First-principles data

N on Si's site in beta-Si3N4 (space group P63/m) (charge -1, C1 symmetry) was studied in HSE06 at r2SCAN's lattice (remark: the defect has a further local mode, which wasn't calculated), where its average distance between the defect N atom and 2 neighboring N atoms equals 1.323 angstrom.